Simulation summary

Q: What does r2SCAN+rVV10 give for Zr$_{2}$O$_{2}$SeS (P4/nmm)?
A: The calculated electronic band gap is 1.22 eV.